formula	space group	case	method	remark	result
ReHf	Pm-3m	cell parameters taken from TiRe	HSE06	-	N(E) within ~0.2 eV of EF 0.482 states/eV per atom; mean Fermi velocity ⟨vF⟩ 9.877 10⁵ m/s
CuFeSr2O6	R-3	cell parameters taken from Sr2FeAuO6	AM05	-	N(E) within ~0.2 eV of EF 0.657 states/eV per atom; spin polarisation of the electronic states near the Fermi level -45.63 %; largest atomic spin magnetic moment 2.463 μB
Zr2B	R-3m	-	r2SCAN+rVV10+SOC	-	N(E) within ~0.2 eV of EF 0.539 states/eV per atom
Ir2Ni	P-3m1	-	PBEsol	-	N(E) within ~0.2 eV of EF 1.303 states/eV per atom; mean Fermi velocity ⟨vF⟩ 3.899 10⁵ m/s; largest atomic spin magnetic moment 0.081 μB; orientationally averaged unscreened plasma frequency 7.588 eV; ωp (basal plane) 7.870 eV; intraband plasma frequency ωp (E ∥ c) 6.991 eV
Zn7P	Fm-3m	cell parameters taken from Cu7P	BLYP	-	N(E) within ~0.2 eV of EF 0.282 states/eV per atom
AlAu2Zn	P6_3/mmc	-	LDA	-	N(E) within ~0.2 eV of EF 0.200 states/eV per atom
AgZr2Si	P4/mmm	cell parameters taken from Zr2AgAl	r²SCAN	-	N(E) within ~0.2 eV of EF 0.783 states/eV per atom; mean Fermi velocity ⟨vF⟩ 3.703 10⁵ m/s; orientationally averaged unscreened plasma frequency 4.352 eV; ωp (basal plane) 4.955 eV; directionally averaged resistivity–mean free path product 12.29 10⁻¹⁶ Ω m²; resistivity–mean free path product in the basal plane 9.427 10⁻¹⁶ Ω m²
La3P2Te	Immm	-	PBEsol	-	N(E) within ~0.2 eV of EF 0.326 states/eV per atom; shear modulus (VRH average) 40.51 GPa; VRH-averaged elastic modulus E 102.5 GPa; Hill-averaged Poisson ratio 0.265; aggregate compressional wave velocity VP 4.648 km s⁻¹; polycrystalline transverse sound velocity 2.628 km s⁻¹
Ti2Nb2C3	R3m	cell parameters taken from Nb2V2C3	HSE06	-	N(E) within ~0.2 eV of EF 0.287 states/eV per atom
C15 NbCr2	Fd-3m	+0.8% uniaxial strain along [001]	PBEsol	-	N(E) within ~0.2 eV of EF 1.161 states/eV per atom; elastic strain energy 0.446 meV per atom; uniaxial stress σ (positive in tension) 1.355 GPa
Cd4PdY	F-43m	cell parameters taken from YPdAu4	LDA	-	N(E) within ~0.2 eV of EF 0.662 states/eV per atom
Cu3Li	Pm-3m	+1.2% shear deformation between [110] and [001]	LAK	-	N(E) within ~0.2 eV of EF 0.348 states/eV per atom; elastic strain energy 0.221 meV per atom; shear stress 0.552 GPa
Mg2Ge	P4/nmm	-	WC	-	N(E) within ~0.2 eV of EF 0.281 states/eV per atom
Ta3CuAl2	Pm	-	mBEEF	-	N(E) within ~0.2 eV of EF 0.546 states/eV per atom
Al6CuRh	Fm-3m	-	r²SCAN	doubtful	N(E) within ~0.2 eV of EF 0.371 states/eV per atom
CuIr2Ru	P4/mmm	-	r²SCAN	-	N(E) within ~0.2 eV of EF 0.767 states/eV per atom; mean Fermi velocity ⟨vF⟩ 5.089 10⁵ m/s; orientationally averaged unscreened plasma frequency 7.140 eV; ωp (basal plane) 7.663 eV; intraband plasma frequency ωp (E ∥ c) 5.958 eV; directionally averaged resistivity–mean free path product 5.748 10⁻¹⁶ Ω m²
Rh2LaSi2N	I4/mmm	+1.5% equibiaxial strain in (100)	rev-vdW-DF2	-	N(E) within ~0.2 eV of EF 0.387 states/eV per atom
InCuTi	P6_3/mmc	-	HSEsol	-	N(E) within ~0.2 eV of EF 0.505 states/eV per atom
trigonal BaSi2	-	ε_[0001] = -1.2%, uniaxial	PBEsol	-	N(E) within ~0.2 eV of EF 0.394 states/eV per atom; mean Fermi velocity ⟨vF⟩ 5.858 10⁵ m/s; elastic strain energy 0.593 meV per atom; uniaxial stress σ (positive in tension) -0.739 GPa
SrPd2In	P63/mmc	-1% uniaxial strain along [11-20]	r²SCAN	-	N(E) within ~0.2 eV of EF 0.457 states/eV per atom; elastic strain energy 0.370 meV per atom; uniaxial stress σ (positive in tension) -0.670 GPa
Zn2BC2	I4/mmm	-	HSE12	-	N(E) within ~0.2 eV of EF 0.113 states/eV per atom; shear modulus (VRH average) 27.81 GPa; VRH-averaged elastic modulus E 78.10 GPa; C11 192.2 GPa; C12 117.0 GPa; C13 52.15 GPa
HfSiCSn	P3m1	cell parameters taken from GeSiCSn	SCAN+rVV10	-	N(E) within ~0.2 eV of EF 0.151 states/eV per atom; mean Fermi velocity ⟨vF⟩ 6.023 10⁵ m/s
AlZnCuPd	P4mm	-	PBEsol	-	N(E) within ~0.2 eV of EF 0.283 states/eV per atom; mean Fermi velocity ⟨vF⟩ 9.775 10⁵ m/s; shear modulus (VRH average) 45.23 GPa; VRH-averaged elastic modulus E 123.2 GPa; C11 166.3 GPa; C12 140.2 GPa
BiSbAs2	R3m	ε_[1-100] = -1%, uniaxial	r2SCAN+D3(BJ)	-	N(E) within ~0.2 eV of EF 0.156 states/eV per atom; elastic strain energy 0.620 meV per atom; uniaxial stress σ (positive in tension) -0.707 GPa